Calculated properties

Ti2HfN3 (P-3m1, no. 164), (10-10) slab, 5.3-Å-thick slab by DFT-PBEsol (remark: doubtful: the average over energy may be far from the value at the Fermi level itself, and can even change the other way) → D(E) averaged from about 0.2 eV below to about 0.2 eV above E_F 0.526 states/eV per atom
AlSc3 (P63/mmc, no. 194), (0001) slab, 9.9-Å-thick slab by DFT-r2SCAN → surface energy 1.36 J/m²
ordered Hg0.5Zn0.5S (P3m1, no. 156), (11-20) slab, 7.9-Å-thick slab by AM05 → computed smallest direct gap 1.853 eV
chalcopyrite GaCuSe2 (I-42d, no. 122) by SevenNet-l3i5 (machine-learned potential) → ΔE_f -0.48 eV/atom [observed: formation enthalpy = -316.6 kJ/mol, or -0.8203 eV/atom]
HfTe2 (P-3m1, no. 164), two-dimensional crystal, number of layers: 5 by DFT (LDA) → work function 5.04 eV
ordered WSe0.25Te1.75 (Pm, no. 6) by r2SCAN+rVV10 → computed maximum bandgap in the neighbourhood of the Fermi energy 0.928 eV, computed HOMO-LUMO energy gap ΔE_HL 0.928 eV
NiCoGeSi (P21, no. 4), (001) slab, 13.8-Å-thick slab by DFT (LDA) → D(E) averaged from about 0.2 eV below to about 0.2 eV above E_F 0.495 states/eV per atom
CoNiAl2 (P4/mmm), (110) surface, 4.1 Å film by DFT-PBE → surface energy 1.88 J/m²
Li3SbO4 (I4/mmm, no. 139) by HSE06@PBE → computed smallest direct gap 4.047 eV
ordered In0.5AlGa0.5Se3 (Cm, no. 8), two-dimensional crystal, 1 monolayer by HSE06@PBE (remark: doubtful) → ionization potential (IP) 6.15 eV
Cd2MgCl6 (P-31m, no. 162) by PBE+D3(BJ) → G_Hill 10.38 GPa, Young's modulus E in the Hill approximation 26.71 GPa, highest zone-center phonon frequency of the computed cell 275.0 1/cm, formation energy referenced to the P-3m1 phases of MgCl2 and CdCl2 6.780 meV atom⁻¹, Poisson's ratio (Hill) 0.287
AlGaMgO4 (R3m), (11-20) surface, 7.9 Å film by DFT-PBE → computed smallest direct gap 2.350 eV
ordered AlP0.6As0.4 (R3m, no. 160), (11-20) slab, 7.9-Å-thick slab by DFT-PBE → ionization potential (IP) 5.57 eV
3R-NbS2 by PBE+D3(BJ) → ΔE_f -1.19 eV/atom [observed: NbS2 (phase not stated): formation enthalpy = -356 kJ/mol (298.15 K)]
CaF2 (Pnma), (001) surface, 7.0 Å film by DFT-PBE (remark: doubtful: it includes the strain energy of another functional's geometry) → surface energy 0.42 J/m² [observed: CaF2 (Fm-3m): surface energy = 0.45 J/m² (298 K)]
post-perovskite MgGeO3, neutral O vacancy (2-fold site), 30-atom supercell by DFT-PBEsol → maximum host-atom displacement Δr_max 0.249 angstrom
tetragonal WSi2 (I4/mmm, no. 139), (001) slab, 11.7-Å-thick slab by DFT-PBEsol → work function 4.52 eV [observed: WSi2 (I4/mmm): work function = 4.62 eV]
IrNiPt6Si8 (Cm, no. 8) by DFT-PBEsol → computed energy gap 0.00 eV
Hg2ZnS2Se (P3m1), neutral Hg-on-Zn antisite, 24-atom cell, from the pure elements by LAK (remark: doubtful: it includes the strain energy of another functional's geometry) → defect formation energy 1.72 eV
ReIrLi2O6 (R3, no. 146), substitutional Ta impurity at the Re site, 1 out of 4 by DFT-PBEsol (remark: doubtful) → ΔE_sub -3.51 eV
ordered In0.375Ga0.375Al0.25As (Pm, no. 6) by r2SCAN+D3(BJ) → electron effective mass m* 0.07 mₑ
ordered W0.5Mo0.5Se0.5Te1.5 (P3m1, no. 156) by rev-vdW-DF2 → cell parameter a 3.474 angstrom, unit cell dimension c 13.85 angstrom
ZnCu3Mg2 (R-3m, no. 166), neutral Zn vacancy, supercell size: 24 atoms, reference: pure elements by SevenNet-l3i5 (machine-learned potential) → defect formation energy 1.29 eV
GaN, (110)-oriented slab, ≈10 Å thick, Ga → Sc substitution at the outermost Ga sites by DFT-PBE → electron affinity χ 1.31 eV